{"formula": "InGaAl2S5O", "sg": "P1, triclinic", "case": "biaxial ε∥ = +1.5%, (001) plane", "xc": "SevenNet-l3i5 (machine-learned potential)", "strain energy per atom [meV/atom]": 3.262, "average in-plane stress (tensile positive) [GPa]": 1.739}
{"formula": "WZrS4", "case": "sheet, -1% uniaxial strain in its plane, at right angles to a shortest lattice vector", "xc": "PET-OMAD-S (machine-learned potential)", "strain energy per atom [meV/atom]": 0.814, "uniaxial stress as force per unit width (positive for tension) [N/m]": -0.819}
{"formula": "NbMo3S8", "sg": "P-6m2, hexagonal", "case": "ε_biax = +3% in the (0001) plane, all other strains zero", "xc": "PBE+D3(BJ)", "strain energy per atom [meV/atom]": 24.29, "average in-plane stress (tensile positive) [GPa]": 7.301}
{"formula": "TiGeSi2O8", "sg": "Immm", "case": "+2% biaxial strain in the (100) plane, other dimensions held", "xc": "MACE-MPA-0 (machine-learned potential)", "strain energy per atom [meV/atom]": 10.78, "average in-plane stress (tensile positive) [GPa]": 8.927}
{"formula": "CdZnS2", "sg": "P3m1, trigonal", "case": "uniaxially strained by +1% along [0001]", "xc": "SevenNet-l3i5+D3(BJ) (machine-learned potential)", "strain energy per atom [meV/atom]": 0.610, "uniaxial stress (tension positive) [GPa]": 0.887}
{"formula": "Sn2SeTe", "sg": "P4/mmm, tetragonal", "case": "ε_biax = +2.25% in the (100) plane, all other strains zero", "xc": "r2SCAN+rVV10", "strain energy per atom [meV/atom]": 10.48, "average in-plane stress (tensile positive) [GPa]": 2.404}
{"formula": "palmierite-type Ba3Nb2O8", "sg": "R-3m", "case": "+1.8% shear strain between [0001] and [1-100]", "xc": "PET-OMAD-S (machine-learned potential)", "strain energy per atom [meV/atom]": 0.357, "shearing stress (τ) [GPa]": 0.365}
{"formula": "CdCl2", "sg": "R-3m, rhombohedral", "case": "uniaxially strained by -1% along [11-20]", "xc": "PBE+D3(BJ)", "strain energy per atom [meV/atom]": 0.438, "uniaxial stress (tension positive) [GPa]": -0.443}
{"formula": "Cu2Al2SbPCl2", "sg": "C2, monoclinic", "case": "biaxial ε∥ = -1.6%, (100) plane", "xc": "PBE", "strain energy per atom [meV/atom]": 3.463, "average in-plane stress (tensile positive) [GPa]": -1.282}
{"formula": "CoPd", "sg": "R-3m, rhombohedral", "case": "uniaxially strained by +1.5% along [0001]", "xc": "MEAM (force field)", "strain energy per atom [meV/atom]": 2.929, "uniaxial stress (tension positive) [GPa]": 4.795}
{"formula": "In6PtGe2O9", "sg": "Fm-3m, cubic", "case": "biaxial ε∥ = +0.5%, (001) plane", "xc": "SevenNet-l3i5 (machine-learned potential)", "strain energy per atom [meV/atom]": 0.296, "average in-plane stress (tensile positive) [GPa]": 0.637}
{"formula": "SiO2", "sg": "P6_222, hexagonal", "case": "[1-100]–[11-20] shear strain: +2.25%", "xc": "PET-OMAD-S (machine-learned potential)", "strain energy per atom [meV/atom]": 1.132, "shearing stress (τ) [GPa]": 1.168}
{"formula": "alpha-SnO", "sg": "P4/nmm, tetragonal", "case": "ε_biax = +1.5% in the (001) plane, all other strains zero", "xc": "LDA", "strain energy per atom [meV/atom]": 4.292, "average in-plane stress (tensile positive) [GPa]": 2.836}
{"formula": "GeSi3", "sg": "P2/m, monoclinic", "case": "uniaxially strained by -1% along [100]", "xc": "PET-OMAD-S (machine-learned potential)", "strain energy per atom [meV/atom]": 1.090, "uniaxial stress (tension positive) [GPa]": -1.687}
{"formula": "Li5TaO5", "sg": "C2/m, monoclinic", "case": "uniaxially strained by +0.8% along [100]", "xc": "rSCAN", "strain energy per atom [meV/atom]": 0.226, "uniaxial stress (tension positive) [GPa]": 1.241}
{"formula": "InGaN2", "sg": "P3m1, trigonal", "case": "biaxial ε∥ = +1.5%, (0001) plane", "xc": "GFN1-xTB (tight binding)", "strain energy per atom [meV/atom]": 3.095, "average in-plane stress (tensile positive) [GPa]": 2.277}
{"formula": "Ba2ZrTiO6", "sg": "P4/mmm", "case": "-2% uniaxial strain along [001]", "xc": "r²SCAN", "strain energy per atom [meV/atom]": 5.204, "uniaxial stress (tension positive) [GPa]": -5.933}
{"formula": "WTiMoS6", "case": "2D form, uniaxial strain εyy = +0.5%, y in-plane and ⊥ shortest lattice vector", "xc": "CHGNet 0.3.0 (machine-learned potential)", "strain energy per atom [meV/atom]": 0.154, "uniaxial stress as force per unit width (positive for tension) [N/m]": 0.328}
{"formula": "Sc3GaO6", "sg": "R3, rhombohedral", "case": "biaxial ε∥ = +1.5%, (11-20) plane", "xc": "r²SCAN", "strain energy per atom [meV/atom]": 4.353, "average in-plane stress (tensile positive) [GPa]": 4.289}
{"formula": "TaNb3As2Bi2", "sg": "Pmm2", "case": "+4.5% uniaxial strain along [001], other dimensions held", "xc": "WC", "strain energy per atom [meV/atom]": 22.00, "uniaxial stress (tension positive) [GPa]": 7.303}
{"formula": "A15 V3Si", "case": "biaxial ε∥ = +0.5%, (001) plane", "xc": "SevenNet-0 (machine-learned potential)", "strain energy per atom [meV/atom]": 0.519, "average in-plane stress (tensile positive) [GPa]": 1.264}
{"formula": "rutile TiO2", "sg": "P4_2/mnm, tetragonal", "case": "biaxial ε∥ = -1.5%, (001) plane", "xc": "PBEsol", "strain energy per atom [meV/atom]": 6.053, "average in-plane stress (tensile positive) [GPa]": -5.829}
{"formula": "YLuAl2O6", "sg": "P-3m1", "case": "-1.2% biaxial strain in the (0001) plane", "xc": "MACE-MPA-0 (machine-learned potential)", "strain energy per atom [meV/atom]": 2.261, "average in-plane stress (tensile positive) [GPa]": -2.604}
{"formula": "In4PAs2Sb", "sg": "Amm2, orthorhombic", "case": "uniaxially strained by +0.8% along [010]", "xc": "GFN1-xTB (tight binding)", "strain energy per atom [meV/atom]": 0.171, "uniaxial stress (tension positive) [GPa]": 0.243}
{"formula": "MnOTe", "sg": "Imm2, orthorhombic", "case": "ε_biax = +2% in the (001) plane, all other strains zero", "xc": "MACE-MPA-0 (machine-learned potential)", "remark": "doubtful", "strain energy per atom [meV/atom]": 3.344, "average in-plane stress (tensile positive) [GPa]": 1.156}
{"formula": "Ga4Te2SeS", "sg": "P3m1, trigonal", "case": "biaxial ε∥ = +2.4%, (0001) plane", "xc": "PBEsol+D3(BJ)", "strain energy per atom [meV/atom]": 7.847, "average in-plane stress (tensile positive) [GPa]": 2.116}
{"formula": "MoCrSi2", "sg": "P2_1, monoclinic", "case": "biaxial ε∥ = -0.8%, (001) plane", "xc": "MACE-MPA-0 (machine-learned potential)", "strain energy per atom [meV/atom]": 1.999, "average in-plane stress (tensile positive) [GPa]": -2.915}
{"formula": "NaLuO2", "sg": "I4_1/amd, tetragonal", "case": "ε_biax = +2.25% in the (001) plane, all other strains zero", "xc": "PBE", "strain energy per atom [meV/atom]": 11.72, "average in-plane stress (tensile positive) [GPa]": 6.327}
{"formula": "V6O13", "sg": "C2/m, monoclinic", "case": "biaxial ε∥ = -1%, (001) plane", "xc": "CHGNet 0.3.0 (machine-learned potential)", "strain energy per atom [meV/atom]": 2.034, "average in-plane stress (tensile positive) [GPa]": -2.651}
{"formula": "GaAlNAs", "sg": "P3m1, trigonal", "case": "uniaxially strained by +3% along [1-100]", "xc": "rev-vdW-DF2", "remark": "doubtful", "strain energy per atom [meV/atom]": 3.829}
{"formula": "TiPtSi", "sg": "F-43m", "case": "-2.4% biaxial strain in the (001) plane", "xc": "revPBE", "strain energy per atom [meV/atom]": 12.41, "average in-plane stress (tensile positive) [GPa]": -4.801}
{"formula": "Fe3Ga3N4Cl4", "sg": "Imm2", "case": "+1.6% biaxial strain in the (001) plane", "xc": "MACE-MPA-0 (machine-learned potential)", "strain energy per atom [meV/atom]": 2.907, "average in-plane stress (tensile positive) [GPa]": 1.840}